mBEEF predicts that In₂Al₅As₄P₃ [R3m] (+0.5% biaxial strain in the (0001) plane) has a theoretical smallest direct gap of 1.707 eV.

DFT-PBEsol predicts that MgHg₂Zn₃Te₆ [P3m1] has an atomic volume of 31.0 Å³/atom.